{"formula": "SrMgAg5", "sg": "No. 119", "case": "uniaxial [001] strain of -0.75%", "xc": "r2SCAN meta-GGA", "density of states within about 0.2 eV of the Fermi level [states/eV per atom]": 0.366, "energy relative to the unstrained cell [meV/atom]": 0.320, "uniaxial stress, positive in tension [GPa]": -0.703}
{"formula": "AgLaSn", "sg": "No. 194", "xc": "HSE06 hybrid DFT", "density of states within about 0.2 eV of the Fermi level [states/eV per atom]": 0.195}
{"formula": "Sc2PdAg", "sg": "No. 225", "xc": "HSEsol", "density of states within about 0.2 eV of the Fermi level [states/eV per atom]": 0.557, "mean Fermi velocity [10⁵ m/s]": 6.748}
{"formula": "HfCuIn", "sg": "No. 71", "xc": "HSE06 hybrid DFT", "density of states within about 0.2 eV of the Fermi level [states/eV per atom]": 0.563}
{"formula": "Ga2SbSe", "sg": "No. 123", "xc": "SCAN", "density of states within about 0.2 eV of the Fermi level [states/eV per atom]": 0.324}
{"formula": "TaNbW4Mo2", "sg": "No. 115", "xc": "GGA-PBEsol", "density of states within about 0.2 eV of the Fermi level [states/eV per atom]": 0.415, "shear modulus (Hill average) [GPa]": 124.9, "Young's modulus (Hill average) [GPa]": 326.4, "elastic constant C11 [GPa]": 443.4, "elastic constant C12 [GPa]": 221.5, "elastic constant C13 [GPa]": 176.7}
{"formula": "BaCdIn3", "sg": "No. 119", "case": "+2% [100] uniaxial strain, lateral dimensions fixed", "xc": "HSE06 hybrid DFT", "density of states within about 0.2 eV of the Fermi level [states/eV per atom]": 0.292, "energy relative to the unstrained cell [meV/atom]": 2.538, "uniaxial stress, positive in tension [GPa]": 1.317}
{"formula": "Ta2SiP3", "sg": "P-4m2", "xc": "TM", "density of states within about 0.2 eV of the Fermi level [states/eV per atom]": 0.249}
{"formula": "Ca4GeAs", "sg": "No. 123", "case": "in the Ca4SnAs lattice", "xc": "HISS", "density of states within about 0.2 eV of the Fermi level [states/eV per atom]": 0.383}
{"formula": "Zn2C", "sg": "No. 194", "case": "in the Al2C lattice", "xc": "HISS", "density of states within about 0.2 eV of the Fermi level [states/eV per atom]": 0.339}
{"formula": "trigonal BaSi2", "sg": "P-3m1", "xc": "LDA+SOC", "density of states within about 0.2 eV of the Fermi level [states/eV per atom]": 0.331, "mean Fermi velocity [10⁵ m/s]": 5.782}
{"formula": "2H-NbSe2", "case": "under biaxial strain of +3% in the (0001) plane", "xc": "HISS", "density of states within about 0.2 eV of the Fermi level [states/eV per atom]": 0.835}